Simulation summary

corundum (aluminum(III) oxide), C_Al–Vac_O pair, net spin 0 μB at charge +1 and 1 μB at charge 0, in a metastable form at charge 0 by DFT-HSE06 (remark: one charge is never the lowest (negative U)) -> mass-weighted displacement ΔQ between the charge states (+1/0) 1.45 amu^½ Å, largest displacement of an atom between the charge states (+1/0) 0.15 Å
rutile tin(IV) oxide, N_O–N_O pair, charge +2, spin 1, about C1 symmetry by DD-PBE0 on HSE06 geometries (remark: such values missed their lab check; not corrected for spin contamination) -> zero-field splitting D (spin-spin part only) 17379 MHz, size of the zero-field splitting E (spin-spin part only) 285 MHz
amorphous oxide with a metal composition of In:Ga:Zn = 1:4:1, O atom (bonded to 2 In and 1 Ga; 2.82 Å from the defect) at an O vacancy holding one H (charge -1; as H on metal; the missing O was bonded to 3 Ga; nearest metals Ga at 1.7 Å, Ga at 1.7 Å, Ga at 1.7 Å, Ga at 3.5 Å and Ga at 3.7 Å) by DFT-r2SCAN (remark: not checked against measurements; a learned potential made the glass; metals trap two of the electrons, and in HSE06 such forms are almost never as stable as charge +1; without the cell's charged background, about 0.2 eV higher per unit of positive charge; with the core hole its sign may differ) -> initial-state O 1s binding-energy shift (relative to its element's mean in the defect-free film) -0.51 eV, initial-state O 1s binding-energy shift (relative to the same atom without the defect) -0.34 eV
dissociation of adsorbed SiFI₃ into adsorbed SiFI₂ and I on Mo/Si-terminated tetragonal MoSi₂(110) by r²SCAN+rVV10//rev-vdW-DF2 (remark: not checked against measurements) -> reaction energy (each species adsorbed separately) -0.70 eV
N_O near the a-SiO₂/a-InGaZnO₄ interface, 6.5 Å into the amorphous InGaZnO4 from interface 1, at a site bonded to 1 Ga + 1 In + 1 Zn by DFT-HSE06 (remark: one site in one model; a metastable level; the glass itself may hold the carrier; includes a wider rearrangement of the stack; its depth differs with its charge; this method missed its lab check; includes rebonding) -> vertical level above valence band of amorphous InGaZnO4 (charge 0 to +1) 0.03 eV, relaxation energy after the vertical transition (charge 0 to +1) 2.04 eV, mass-weighted displacement ΔQ between the charge states (+1/0) 15.5 amu^½ Å
gaseous Ti(N(CH3)2)Cl2I by ωB97X-D3(BJ) -> dipole moment 4.38 D
one additional Cl atom incorporated in an amorphous Ti₄₂Si₈N₅₀ matrix, in one cell, at the highest saddle of the easiest endless path, with nearby atoms Ti 2.24, Ti 2.37, Si 2.44, Ti 2.47, N 2.57 Å away, without zero-point energy by DFT-r2SCAN (remark: not checked against measurements; a most stable site has a host atom moved to another place, and a lower one may have been missed; for H in metallic glasses such barriers are mostly above the measured ones; a learned potential made the glass) -> activation energy of diffusion 4.30 eV
Si₃N₄ on polar-face Al₀.₂₅Ga₀.₇₅N, N atom (bonded to 1 H at 1.02 Å and 2 Si at 1.75 to 1.81 Å; 2.7 Å from the defect's centre; 2.2 Å into the amorphous Si3N4 from the interface at the N face (000-1) of Al0.25Ga0.75N) at an N vacancy (charge 0; spin moment 1 μB; 3.7 Å into the amorphous Si3N4 from the interface at the N face (000-1) of Al0.25Ga0.75N) in a stack by PBEsol ΔSCF on HSE06 geometries (remark: atoms' shifts narrowly missed their lab check; one small model of the interface; the mean of any spin-split line; the carrier is trapped on other atoms nearby) -> core-level N 1s binding-energy shift (relative to the same atom without the defect) -0.03 eV